{"compound": "PdAu3In2(100) slab", "space_group": "C2/m", "system": "5.9 Å thick", "method": "BEEF-vdW", "calculated band gap Eg [eV]": 0.0}
{"compound": "SrCu2SiS4(100) slab", "space_group": "I-42m", "system": "9.2 Å thick", "method": "hybrid DFT (HSE06)", "mean nearest-neighbour (NN) spacing [angstrom]": 2.282, "slab thickness d between the centres of the outermost atoms [angstrom]": 9.172, "shortest nearest-neighbor distance [angstrom]": 2.131}
{"compound": "Co5Al", "space_group": "P-62m", "method": "SevenNet-0 (machine-learned potential)", "remark": "without LO-TO splitting", "ω_max(Γ) [cm-1]": 329}
{"compound": "Y4Ir3Au", "space_group": "P4/mmm", "system": "Ta substituting for Y (13-fold site), 12.5% Ta", "method": "OFR2", "DOS near EF (about ±0.4 eV) [states/eV per atom]": 0.593}